r²SCAN+rVV10 run on initially bare a-HfO2 with 5.0 HCl adsorbed per nm², periodic surface cell, 1.20 nm² in area (remark: a rebuilt layer, which a real surface needn't reach; one patch of a glass that a learned potential made) finished: average Bader charge, before surface modification, on surface O atoms that receive 1 added H = -1.31 e, mean Bader charge of surface O bonded to 1 added H, after modification = -1.32 e, avg. O-Hf back bond length, surface before modification, intact bonds, surface O with 1 added H = 2.116 Å, mean interatomic distance along intact O–Hf back bonds in the modified surface, for surface O binding 1 added H = 2.294 Å
r²SCAN+rVV10 run on H-saturated Si(111) (one H bonded to each top Si atom) after 5.2 HF per nm² have been adsorbed, periodic surface cell, 1.15 nm² in area (remark: a rebuilt layer, which a real surface needn't reach) finished: average Bader charge, before surface modification, on surface Si atoms that receive 1 added H = 0.16 e, mean Bader charge of surface Si bonded to 1 added H, after modification = 0.86 e, mean d(Si–Si) of intact back bonds, pre-modification, surface Si receiving 1 added H = 2.351 Å, mean interatomic distance along intact Si–Si back bonds in the modified surface, for surface Si binding 1 added H = 2.341 Å